NaIn2Te4 (space group I422, tetragonal) by r2SCAN+rVV10 => net spin moment 0.0 Bohr magnetons per atom
InTe (indium monotelluride) (space group Pm-3m, cubic) by r2SCAN+rVV10 => net spin moment 0.0 Bohr magnetons per atom
Li2UF6 (space group P31m, trigonal) by r2SCAN+U => net spin moment 0.0 Bohr magnetons per atom
Th2CN (space group R-3m, rhombohedral) by PBE => net spin moment 0.0 Bohr magnetons per atom
RbBaAs (space group P6_3/mmc, hexagonal) by HSE06+D3 => net spin moment 0.0 Bohr magnetons per atom
CsZnInCl4 (space group Pnma) by r2SCAN+rVV10 => net spin moment 0.0 Bohr magnetons per atom
WIrPt (space group Pnma, orthorhombic) by r2SCAN => net spin moment 0.0 Bohr magnetons per atom
CaLaMg2 (space group P4/mmm, tetragonal) by r2SCAN (remark: the magnetic order is undecided) => net spin moment 0.1 Bohr magnetons per atom
As2O2Cl6 (space group P21/c) by r2SCAN+rVV10 => net spin moment 0.0 Bohr magnetons per atom
Zr3ON2 (space group P-3m1, trigonal) by r2SCAN => net spin moment 0.0 Bohr magnetons per atom
SrMgIn2O5 (space group Cmcm, orthorhombic) by r2SCAN => net spin moment 0.0 Bohr magnetons per atom
CaIn2Te4 (space group I422, tetragonal) by r2SCAN+rVV10 => net spin moment 0.0 Bohr magnetons per atom
Nb6PdSn (space group Pm-3, cubic) by LDA => net spin moment 0.0 Bohr magnetons per atom
NaBaH3 (space group Pm-3m, cubic) by r2SCAN => net spin moment 0.0 Bohr magnetons per atom
AsBr5Cl4 (space group I-4, tetragonal) by rev-vdW-DF2 => net spin moment 0.0 Bohr magnetons per atom
TiFeCoAl (space group P4/nmm) by r2SCAN (remark: the magnetic order is undecided) => net spin moment 0.0 Bohr magnetons per atom
Ti2Se2S (space group P2_1/m, monoclinic) by r2SCAN => net spin moment 0.0 Bohr magnetons per atom
Li4CaSn4Te7 (space group P2_1/m, monoclinic) by r2SCAN => net spin moment 0.0 Bohr magnetons per atom
BaF2 (space group P-3m1) by r2SCAN+rVV10 => net spin moment 0.0 Bohr magnetons per atom
GaGe2Te (space group P-3m1, trigonal) by r2SCAN+D4 => net spin moment 0.0 Bohr magnetons per atom
Zn(OH)F (zinc hydroxyfluoride) (space group Pmn2_1, orthorhombic) by r2SCAN => net spin moment 0.0 Bohr magnetons per atom
Bi2Ta3S6 (space group P6_3/mcm, hexagonal) by optB86b-vdW => net spin moment 0.0 Bohr magnetons per atom
SbAsO4 (space group I4_1/amd, tetragonal) by r2SCAN => net spin moment 0.0 Bohr magnetons per atom
LiHg2Sn (space group P4/mmm, tetragonal) by r2SCAN => net spin moment 0.0 Bohr magnetons per atom
elpasolite Cs2NaSbCl6 by HSE06 => net spin moment 0.0 Bohr magnetons per atom
Zr7Sn (space group P4/mmm, tetragonal) by LDA => net spin moment 0.0 Bohr magnetons per atom
WFeSn (space group F-43m) by r2SCAN => net spin moment 0.0 Bohr magnetons per atom
Rh2ZnAl (space group Fm-3m) by r2SCAN => net spin moment 0.0 Bohr magnetons per atom
CuHg4 (space group Im-3m, cubic) by r2SCAN => net spin moment 0.0 Bohr magnetons per atom
BiInBr6 (space group R-3) by r2SCAN+rVV10 => net spin moment 0.0 Bohr magnetons per atom
LiGe2N3 (space group Imm2, orthorhombic) by r2SCAN+rVV10 => net spin moment 0.0 Bohr magnetons per atom
Ti2Cd (space group I4/mmm, tetragonal) by r2SCAN => net spin moment 0.0 Bohr magnetons per atom